Computed values

With DFT-r2SCAN, we obtain for SrLa4ON4 (I4/m) an energy separation between the two highest valence bands of 0.01 eV.